Simulation summary

Formula  Space group  System  Theory  Remark  Result
a-InGaZnO4 at a low density of 4.75 g/cm³  -  O atom (bonded to 1 In and 2 Ga at 1.81 to 2.08 Å), pristine structure from quench run 4  r2SCAN  such values missed their lab check; a learned potential made the glass  ¹⁷O quadrupole coupling constant (C_Q) 4.04 MHz; quadrupolar asymmetry parameter η_Q 0.16
gas-phase dissociative ionization e⁻ + iPr-fmd → (CH3)2CHNCHNC(CH3)2 + H⁺ + 2 e⁻  -  parent molecule: the neutral radical of the N,N'-diisopropylformamidinato ligand  PBE0-D3(BJ)//ωB97X-D3(BJ)  not checked against measurements  thermochemical threshold E_th(0 K) 15.12 eV
BeO in the wurtzite structure  -  at zero stress  LDA  not checked against measurements  c-axis longitudinal speed of sound under open-circuit conditions 12.78 km s⁻¹
4H-SiC  P63mc  interstitial C next to interstitial C, 4H polytype, charge 0, on the C site with 4 Si at 1.88 to 1.90 Å, atom: Si with 5 C at 1.71 to 2.16 Å, 1.7 Å from the defect  PBEsol ΔSCF on r2SCAN geometries  such values missed their lab check; the frozen core may make Si's shifts 10 to 20% too large  Si 2p core-level shift relative to the same site in the perfect crystal -0.84 eV; Si 2p core-level binding energy shift relative to the average over Si sites in the perfect crystal -0.82 eV
gas-phase reaction [In(NEtMe)]2 → 2 In(NEtMe)  -  -  a collision-limit estimate on r2SCAN-D4//PBE0-D3(BJ)  not checked against measurements  log10 of the upper limit to the high-pressure-limit rate constant (s⁻¹) at 200 °C 6.8; log10 of the upper limit to the high-pressure-limit rate constant (s⁻¹) at 300 °C 9.0; log10 of the upper limit to the high-pressure-limit rate constant (s⁻¹) at 400 °C 10.6
OH-terminated disordered RuO2 layer on Ru(0001) at 3.8 OH/nm², modelling native ruthenium oxide  -  reaction O-H* + SiMe2(NMe2)2 → O-SiMe2(NMe2)* + HNMe2 (SiMe2(NMe2)2 = bis(dimethylamino)dimethylsilane), at a gas pressure of 10 Pa, in a 1.57 nm² simulation cell  transition-state theory on rev-vdW-DF2//r2SCAN+rVV10  this method missed its lab check on sticking probabilities; a higher saddle may lie on the way; its electronic state is in doubt; one patch of a glass that a learned potential made; with estimated vibrations  log10 k_r (reverse reaction, k_r in s⁻¹) at 250 °C 11.9; log10 of the reactive sticking coefficient at 250 °C -1.1
bond cleavage in Mo(NH3)(OH)* yielding MoO(NH3)* and H* on the Mo/N-terminated (001) facet of β-phase Mo2N  -  -  rev-vdW-DF2  this method missed its lab check  E_a from the adsorbed reactant 0.91 eV
F-containing a-Al2O3 after O → 2 F exchange at 2.7 O/nm² (rearranged structure)  -  reaction O(surface) + 2 HF(g) → 2 F(surface) + H2O(g), lateral cell area of 1.11 nm²  rev-vdW-DF2//r2SCAN+rVV10  not checked against measurements; one patch of a glass that a learned potential made  coverage-averaged reaction energy, 0 → this coverage -1.47 eV; ΔE_r averaged over the coverage interval starting at 1.8 nm⁻² and ending at this coverage -1.63 eV
amorphous In-Ga-Zn oxide (In:Ga:Zn = 5:1:3)  -  O atom (bonded to 4 In; 3.89 Å from the defect) at an O vacancy holding two H (charge +2; as one H on metal and a hydroxyl; the missing O was bonded to 3 In and 1 Ga; nearest metals Ga at 1.8 Å, In at 2.3 Å, In at 2.3 Å, In at 2.3 Å and In at 3.5 Å)  HSE06 on r2SCAN geometries  such values missed their lab check; a learned potential made the glass  ¹⁷O quadrupole coupling constant (C_Q) 2.92 MHz
aqueous-phase HOCl oxidation of the Ge-H bond in the GeH(GeH3)2-H cluster model of Ge  -  etchant conc. 1 M, single-step oxidation, 3 added explicit H₂O  B3LYP-D4/C-PCM  this method missed its lab check; B3LYP-D4 and ωB97M-V disagree, so the saddle may be misplaced; ωB97M-V's barriers for Ge and SiGe are far above those from measured etch rates  free energy rise between the two structures that determine the ωB97M-V barrier (25 °C) 80.2 kJ mol⁻¹
the gas-phase reaction GeH2Br2 → GeH2Br + Br  -  -  ωB97M-V//PBE0-D3(BJ)  -  bond dissociation enthalpy, ΔH_298 323.2 kJ mol⁻¹; Δ_rG (298 K, 1 bar) 282 kJ mol⁻¹; Δ_rG (500 K, 1 bar) 253 kJ mol⁻¹; Δ_rG (700 K, 1 bar) 225 kJ mol⁻¹
gaseous RuFCl3  -  name: trichlorofluororuthenium  B2GP-PLYP-D3(BJ)//ωB97X-D3(BJ)  not checked against measurements  vertical detachment energy of the anion 4.65 eV
AlMe2Cl adsorbed on Si(110) with one H on each top Si atom  -  molecular adsorbate, areal density 0.80 nm⁻²  CCSD(T)-corrected RPA+rSE//r2SCAN+rVV10  not checked against measurements; counts from the monomer, though the vapour can be largely dimers  adsorption energy (negative if bound) -0.45 eV
GaN  -  Sn(i) defect, at the lowest point of the migration energy curve  r2SCAN  a rival form or path lies close; not checked against measurements  lowest eigenvalue of the elastic dipole tensor in charge state +2, with the Fermi level at the VBM (positive for lattice expansion) 30.3 eV; intermediate principal value of the force dipole tensor (elastic dipole, positive for dilation of the crystal) in the +2 charge state, E_F at the valence band top 32.1 eV; P_max(q = +2, E_F = E_VBM), largest eigenvalue of the elastic dipole tensor (positive = expansion) 37.5 eV
amorphous SiO2 on amorphous InGaZnO4  -  Ga vacancy with added H (charge +1; spin moment 1 μB; 2.8 Å into the amorphous InGaZnO4 from the interface; nearest its centre are H at 0.7 Å, O at 1.5 Å and O at 1.9 Å) in a stack  PBEsol on HSE06 geometries  atoms' shifts narrowly missed their lab check; one small model of the interface; includes a wider rearrangement of the stack  initial-state contribution to the defect-induced O 1s binding-energy shift of an atom 1.5 Å from the defect's center 0.55 eV; defect-induced O 1s core-level binding energy shift (initial-state approximation, single atom at 1.9 Å from the defect centre, lower-valued of 2 groups there) -0.88 eV; defect-induced chemical shift of the oxygen 1s binding energy (initial state, one atom, higher-valued of 2 environments at 1.9 Å from the defect centre) 3.29 eV; initial-state contribution to the defect-induced O 1s binding-energy shift of an atom 2.2 Å from the defect's center 3.45 eV; initial-state contribution to the defect-induced Zn 2p binding-energy shift of an atom 2.9 Å from the defect's center 0.46 eV; initial-state contribution to the defect-induced In 3d binding-energy shift of an atom 3.1 Å from the defect's center 0.14 eV
Al on Hf's site in a stack of amorphous HfO2 between TiN(001) electrodes  -  8.8 Å from the electrode's outer plane at interface 2, in the amorphous HfO2, at a site bonded to 6 O, 8.6×10¹³ per cm²  LAK  one site in one model  charge state adopted at the electrode's Fermi energy -1 e; Bader charge transfer from defect to electrode, in electrons gained by the electrode -0.46; aluminum Bader charge 2.60 e
adsorbed C2H2 on Rh(111) with preadsorbed Zn at 15.9 atoms/nm²  -  simulation cell of 1.01 nm² in the surface plane  r2SCAN+rVV10//rev-vdW-DF2  the same calculation in rev-vdW-DF2 missed its lab check on clean surfaces; the slab's lower magnetic state isn't used  adsorption energy E_ads (negative = bound) -0.94 eV; change in adsorbate binding energy from the clean surface (positive = weakened, negative = strengthened) 2.21 eV
diamond (C)  -  F(i) defect  HSE06  a lower state may be missing; not converged with the cell's size; this method missed its lab check on levels  ZPL position for hole capture by a center of charge -1 5.01 eV; lattice relaxation energy for hole capture by the -1 charge state 0.27 eV; mean energy of the phonons coupled to hole capture by a centre of charge -1 133 meV; lower bound to the Huang-Rhys S factor for hole capture at a centre in charge state -1 2.1; classical hole capture barrier (q = -1) 20.46 eV; free-to-bound emission peak (radiative hole capture, initial q = -1) 4.73 eV
bond-breaking step that turns adsorbed CH3CCHC into adsorbed CH2CCHC plus hydrogen adatom on Co/Si-terminated CoSi(100)  -  -  harmonic transition-state theory on rev-vdW-DF2  this method missed its lab check on barriers  log10 of the forward rate constant in s⁻¹ at 200 °C 5.8; log10 of the forward rate constant in s⁻¹ at 300 °C 7.0; log10 of the forward rate constant in s⁻¹ at 400 °C 7.9; log10 of the reverse reaction rate per site in s⁻¹ at unit coverages and 300 °C 10.4
monoclinic (P21/c) HfO2 with La on 3.12% of the cation sites, Sc on 3.12% of the cation sites and compensating vacancies on 1.56% of the O sites  -  stress-free, one quasi-random Hf30LaScO63 cell  r2SCAN+rVV10  not checked against measurements  shortest pseudocubic lattice parameter 5.101 Å; intermediate edge length of the pseudocubic cell 5.197 Å; longest pseudocubic axis 5.270 Å
Ca/Zr co-substituted wurtzite AlN with cation-site fractions of 16.7% Ca and 16.7% Zr  -  (0001) growth plane, +3% biaxial strain, disorder represented by a single quasi-random Al32Ca8Zr8N48 supercell  r2SCAN+rVV10  not checked against measurements  cell length a 3.405 Å; c lattice parameter 4.976 Å
polar orthorhombic (Pca21) Hf0.5Zr0.5O2 with Al on 6.25% of the cation sites and W on 3.12% of the cation sites  -  stress-free, one quasi-random Zr15Hf14Al2WO64 cell  HSE06  not checked against measurements  cell length a 5.299 Å; b 5.011 Å; c lattice parameter 5.059 Å
OH-terminated amorphous SiO2 (4.1 OH nm⁻²)  -  H2O adsorbed on a full inhibitor layer of 2,2,6,6-tetramethyl-3,5-heptanedione (enol) (bound by Hthd + OH* → C11H19O2* + H2O; 1.4 per nm²), lateral cell area: 1.45 nm²  HSE06-D3(BJ)//r2SCAN+rVV10  r2SCAN+rVV10 missed its lab check on layers' densities and losses; one patch of a glass that a learned potential made; the reference surface relaxed to a lower form; the slab has a lower form  non-dissociative adsorption energy (negative if bound) -0.37 eV
amorphous Si2N2O (1.7 NH2/nm², 3.4 OH/nm², 3.4 NH/nm²)  -  tetrakis(dimethylamido)hafnium adsorbed, at a gas pressure of 10 Pa, in a 1.18 nm² simulation cell  transition-state theory on ωB97M-V//r2SCAN+rVV10  not checked against measurements; crowded by its periodic images; one patch of a glass that a learned potential made; the adsorbed molecule has a nearly broken bond; the slab has a lower form  log10 θ_mol,eq (fractional, non-reactive) at 250 °C -5.3